First-principles data

| formula | space group | case | measured | functional | result |
|---|---|---|---|---|---|
| InGa3AlP5 | R3m | +1.5% biaxial strain in the (0001) plane | - | r²SCAN | lowest ω_opt(Γ) (< 0 if imaginary) 50.40 cm^-1; average high-frequency dielectric constant 9.127; zero-frequency electronic refractive index (directional average) 3.021 |
| tantalum ditelluride | - | two-dimensional structure, +4.5% in-plane biaxial strain | - | CHGNet 0.3.0 (machine-learned potential) | lowest ω_opt(Γ) (< 0 if imaginary) 65.90 cm^-1 |
| BiIn2GaO6 | #146 | - | - | GGA-PBE | lowest ω_opt(Γ) (< 0 if imaginary) 104.1 cm^-1 |
| LaYAl2O6 | #155 | - | - | SevenNet-0+D3(BJ) (machine-learned potential) | lowest ω_opt(Γ) (< 0 if imaginary) -91.24 cm^-1 |
| NbSSe | - | two-dimensional structure | - | PET-OMat-S (machine-learned potential) | lowest ω_opt(Γ) (< 0 if imaginary) 155.3 cm^-1 |
| yttrium(III) oxide | #167 | - | - | GGA-PBEsol | lowest ω_opt(Γ) (< 0 if imaginary) 151.8 cm^-1 |
| ordered MgSe0.25Te0.75 | #156 | - | - | LDA | lowest ω_opt(Γ) (< 0 if imaginary) 29.63 cm^-1; average high-frequency dielectric constant 5.477 |
| hcp Sc | P63/mmc | +1.5% biaxial strain in the (10-10) plane | - | MACE-MPA-0 (machine-learned potential) | lowest ω_opt(Γ) (< 0 if imaginary) 131.8 cm^-1 |
| Ti3MoSi4 | #47 | biaxially strained by -2.25% in the (010) plane, cell otherwise fixed | - | GGA-PBEsol | lowest ω_opt(Γ) (< 0 if imaginary) 67.45 cm^-1 |
| MoCo | #123 | - | - | LDA | lowest ω_opt(Γ) (< 0 if imaginary) 184.1 cm^-1 |
| gallium(III) phosphide | #166 | - | GaP (F-43m): electronic permittivity = 9.11 (300 K), refractive index = 3.36 (at 640 nm) | r2SCAN+D4 | lowest ω_opt(Γ) (< 0 if imaginary) 76.08 cm^-1; average high-frequency dielectric constant 10.91; zero-frequency electronic refractive index (directional average) 3.303 |
| InLuO3 | #155 | with the lattice vectors of GaLuO3 | - | MACE-MPA-0+D3(BJ) (machine-learned potential) | lowest ω_opt(Γ) (< 0 if imaginary) 130.0 cm^-1 |
| MgAg2In | #225 | with the lattice vectors of LiAg2In | - | CHGNet 0.3.0 (machine-learned potential) | lowest ω_opt(Γ) (< 0 if imaginary) 83.32 cm^-1 |
| Bi3Te2Se | #156 | - | - | PET-MAD-S 1.6+D3(BJ) (machine-learned potential) | lowest ω_opt(Γ) (< 0 if imaginary) 15.24 cm^-1 |
| Pb2FeI6 | #225 | - | - | SevenNet-l3i5 (machine-learned potential) | lowest ω_opt(Γ) (< 0 if imaginary) -71.66 cm^-1 |
| SrAs2O6 | #162 | pressure: 2 GPa | - | PET-OMat-S (machine-learned potential) | lowest ω_opt(Γ) (< 0 if imaginary) 122.7 cm^-1 |